Computed values

Within r2SCAN+rVV10, MgGe2As2S2 (P-3m1, no. 164) is found to have an electron effective mass in the lightest direction of 0.27 m₀, a maximum directional electron effective mass of 0.57 m₀, a DOS effective mass of electrons m_de of 1.28 m₀, a CB to CB+1 separation ΔE at the CBM k-point of 0.82 eV, a smallest vertical gap to the next band up among states near the conduction band edge of 0.60 eV and an absolute CBM offset between spin channels of 0.00 eV.
AuBr (P42/ncm) was studied in r2SCAN+D4, where its electron effective mass in the lightest direction equals 0.61 m₀, its maximum directional electron effective mass equals 0.71 m₀, its DOS effective mass of electrons m_de equals 0.68 m₀, its CB to CB+1 separation ΔE at the CBM k-point equals 1.25 eV, its smallest vertical gap to the next band up among states near the conduction band edge equals 0.78 eV and its effective hole mass m_h* along the direction of smallest mass equals 0.52 m₀.
rock-salt CaTe was studied in a calculation of effective masses (r2SCAN on HSE06's structure, without spin-orbit coupling), where its electron effective mass in the lightest direction equals 0.37 m₀, its maximum directional electron effective mass equals 0.37 m₀, its DOS effective mass of electrons m_de equals 0.97 m₀, its CB to CB+1 separation ΔE at the CBM k-point equals 2.10 eV, its smallest vertical gap to the next band up among states near the conduction band edge equals 2.04 eV and its mean hole effective mass m_h* equals 0.61 m₀.
GaCuSi2As4 (Pc, no. 7) was studied in r2SCAN meta-GGA, where its electron effective mass in the lightest direction equals 0.23 m₀, its maximum directional electron effective mass equals 0.52 m₀, its DOS effective mass of electrons m_de equals 0.78 m₀, its CB to CB+1 separation ΔE at the CBM k-point equals 0.47 eV, its smallest vertical gap to the next band up among states near the conduction band edge equals 0.20 eV and its absolute CBM offset between spin channels equals 0.00 eV.